DFT results

Within PET-MAD, by classical dynamics, K2Cu10S7 in C2, #5 (element: Cu, temperature: 600, vacancies: 0) is found to have an Ea for Cu diffusion (perfect crystal, uMLIP-MD) of 0.28 eV.

Cs2Cu7Se6 in R32 (element: Cu, temperature: 600, vacancies: 0) was studied in PET-MAD, by classical dynamics, where its Ea for Cu diffusion (perfect crystal, uMLIP-MD) equals 0.49 eV.